DFT results

Task: estimate the PBEsol result for orthorhombic Ge2 Si2 Ti1 Zr1 in F222, no. 22.
Answer: ΔHf -0.58 eV atom⁻¹

Q: What does PBEsol give for trigonal Ga3 In1 P3 Sb1 in P3m1, no. 156 (+1.6% equibiaxial strain in (112̄0), other strain components zero) (remark: without LO-TO splitting)?
A: The highest phonon wavenumber at q = 0 (without LO–TO splitting) is 345 cm-1.

Task: estimate the r²SCAN result for triclinic Cd1 In2 S1 Se2 Te1 in P1, no. 1.
Answer: atomic volume 30.4 Å³ per atom

Task: estimate the r²SCAN result for rhombohedral Mg2 Pb3 S3 Se2 in R3̄m, no. 166 (+2% equibiaxial strain in (101̄0), other strain components zero).
Answer: strain energy per atom 8.222 meV per atom and mean in-plane stress (negative in compression) 2.607 GPa

Q: What does PBEsol give for Hf2N in R-3m?
A: The atomic volume is 15.1 Å³ per atom.

Task: estimate the N12 result for orthorhombic intermetallic V₃CuAg in Cmcm, no. 63.
Answer: atomic volume 13.6 Å³ per atom

Task: estimate the PBEsol on HSE06 bands + SOC result for rhombohedral InAlS₃ (indium aluminum sulfide) in R3m, no. 160 ((0001) plane strained biaxially by +2.25%).
Answer: mean mobility of electrons over crystal directions at 300 K 200.9 cm²/Vs, electron mobility μn (avg. in strained plane, T = 300 K) 222.1 cm²/Vs and μe at 300 K (⊥ strained plane) 158.5 cm²/Vs

Q: What does PET-OMAD-S (machine-learned potential) give for hexagonal LaPtP (lanthanum platinum phosphide) in P6̄m2, no. 187?
A: The bulk modulus is 125 GPa.